First-principles data

N substituting for Si at an intrinsic stacking fault (ISF) on (111) in cubic SiC (F4̄3m) (charge +1) was studied in PBEsol on rescaled r2SCAN geometries (VASP) (remark: not checked against measurements; uncertain by about 0.01 eV from the potential step across the fault), where its dopant segregation energy at the site closest to the fault plane, taken from the side of the polar fault with the lower dopant energy, negative values meaning segregation is favored equals 0.135 eV and its minimum segregation energy over sites near the planar fault, for the side of the polar fault on which the defect has the lower energy, negative if bound to the fault equals -0.004 eV.
Cu on W's site at the coherent twin boundary on (112) in W (Im-3m) was studied in PBEsol on r2SCAN geometries (remark: not checked against measurements), where its ΔE_seg (site adjacent to the fault plane, nearest position, negative = segregation favored) equals 0.032 eV and its ΔE_seg (most favorable site near the fault, negative = segregation favored) equals -0.464 eV.
Within DFT-r2SCAN, Co on Ru's site at the intrinsic stacking fault on (111) in Ru (Fm-3m) (remark: not checked against measurements) is found to have a ΔE_seg (site adjacent to the fault plane, nearest position, negative = segregation favored) of 0.098 eV and a ΔE_seg (most favorable site near the fault, negative = segregation favored) of -0.026 eV.
Se substituting for Si at the (001) stacking fault in orthorhombic TiSi₂ (Fddd) (with a shift of 1/4[110], axes b < a < c) was studied in RPBE on r2SCAN geometries (remark: not checked against measurements), where its ΔE_seg (site adjacent to the fault plane, nearest position, negative = segregation favored) equals -0.178 eV.
Hf substituting for Cu at the unstable stacking fault for 1/2[11̄0] slip on (110) in cubic Cu (Fm3̄m) was studied in PBEsol on r2SCAN geometries (remark: not checked against measurements; the reference site may not be converged), where its ΔE_seg (site adjacent to the fault plane, nearest position, negative = segregation favored) equals -0.231 eV and its ΔE_seg (most favorable site near the fault, negative = segregation favored) equals -0.258 eV.
Within PBEsol on r2SCAN geometries, Ag_Zn at the (0001) I1 stacking fault in hexagonal ZnO (P6₃mc) (charge -1) (remark: not checked against measurements) is found to have a dopant segregation energy at the site closest to the fault plane, taken from the side of the polar fault with the lower dopant energy, negative values meaning segregation is favored of 0.001 eV and a minimum segregation energy over sites near the planar fault, for the side of the polar fault on which the defect has the lower energy, negative if bound to the fault of -0.007 eV.
Ge-site N at the (111) ESF in cubic Ge (Fd3̄m) (charge 0, with its carrier, as in a heavily doped crystal) was studied in HSE06 on r2SCAN geometries (VASP) (remark: not checked against measurements; the cell has little or no gap), where its ΔE_seg (site adjacent to the fault plane, nearest position, negative = segregation favored) equals -0.039 eV and its ΔE_seg (most favorable site near the fault, negative = segregation favored) equals -0.050 eV.
P filling a single Ni vacancy 0.7 Å beneath the δ-Ni₂Si(100) surface with Ni termination (axes b < a < c) was studied in RPBE on rescaled rev-vdW-DF2 geometries (remark: the same calculation in rev-vdW-DF2 missed its lab check on pure metals), where its impurity segregation energy, E(this site) − E(same site type 3.8 Å deep) equals -0.65 eV.
Within HSE06 on r2SCAN geometries (VASP), Zr_Ga at the (110) APB in cubic GaP (F4̄3m) (after sliding sideways from the ideal structure, charge +1) (remark: not checked against measurements; the reference site may not be converged) is found to have a ΔE_seg (site adjacent to the fault plane, nearest position, negative = segregation favored) of 0.583 eV and a ΔE_seg (most favorable site near the fault, negative = segregation favored) of -0.127 eV.
Within PBEsol on r2SCAN geometries, Cd substituting for Rh at the (111) coherent twin boundary in cubic Rh (Fm3̄m) (remark: not checked against measurements) is found to have a ΔE_seg (site adjacent to the fault plane, nearest position, negative = segregation favored) of -0.071 eV.
Si substituting for Ir at an intrinsic stacking fault (ISF) on (111) in cubic Ir (Fm3̄m) was studied in DFT-r2SCAN (remark: not checked against measurements), where its ΔE_seg (site adjacent to the fault plane, nearest position, negative = segregation favored) equals -0.261 eV.
Within PBEsol on r2SCAN geometries, Cr on Ti's site at the I2 stacking fault on (0001) in Ti (P63/mmc) (remark: not checked against measurements; this method finds another magnetic state) is found to have a ΔE_seg (site adjacent to the fault plane, nearest position, negative = segregation favored) of -0.006 eV and a ΔE_seg (most favorable site near the fault, negative = segregation favored) of -0.079 eV.
Within rev-vdW-DF2, I_Si in IrSi(011) (Si termination, depth 1.5 Å) (axes b < a < c) (remark: this method missed its lab check on pure metals; a whole plane shifted sideways, so it may depend on the slab's size; metastable, as the impurity lies over 1 eV lower away from the site; reference state: a whole plane shifted sideways, so it may depend on the slab's size) is found to have an impurity segregation energy, E(this site) − E(same site type 4.5 Å deep) of 0.09 eV.
Sb on Ga's site at the extrinsic stacking fault on (111) in GaAs (F-43m) (charge 0) was studied in PBEsol on rescaled r2SCAN geometries (VASP) (remark: not checked against measurements), where its ΔE_seg (site adjacent to the fault plane, nearest position, negative = segregation favored) equals -0.165 eV and its ΔE_seg (most favorable site near the fault, negative = segregation favored) equals -0.170 eV.
Within PBEsol on r2SCAN geometries, Sc-site Cr at the (111) superlattice intrinsic stacking fault in cubic Al₃Sc (Pm3̄m) (with a shift of 1/3[-1-12]) (remark: not checked against measurements; the reference site may not be converged) is found to have a ΔE_seg (site adjacent to the fault plane, nearest position, negative = segregation favored) of -0.173 eV.
Ru substituting for Pt at an intrinsic stacking fault (ISF) on (111) in cubic Pt (Fm3̄m) was studied in DFT-r2SCAN (remark: not checked against measurements), where its ΔE_seg (site adjacent to the fault plane, nearest position, negative = segregation favored) equals -0.003 eV and its ΔE_seg (most favorable site near the fault, negative = segregation favored) equals -0.023 eV.